First-principles data

the coincidence interface of Ru(0001) with TiN(001), matched at 16:11 surface cells, rotated by 4.3°, TiN strained by 3.1% and -0.2% by r2SCAN (remark: an idealized interface) -> nearest-neighbor Ru-N distance across the interface 2.16 angstrom, nearest-neighbor Ru-Ti distance across the interface 2.44 angstrom